Calculated properties

HSE06 gives Pb₂PdBr₆ (lead palladium bromide) [P2₁/c] a calculated VBM–CBM gap of 2.39 eV.
r2SCAN predicts that Fe₂MnSb (iron manganese antimonide) [Cmcm] has an average volume per atom of 14.8 A^3/atom.
r2SCAN gives Be₆B₂O₉ [P2₁] an average volume per atom of 6.9 A^3/atom.
r2SCAN predicts that spinel Cr₂HgSe₄ has a ρ of 6.49 g/cm^3, an energy relative to competing phases of -31 meV per atom and a cohesive energy (E_coh) of 3.21 eV per atom.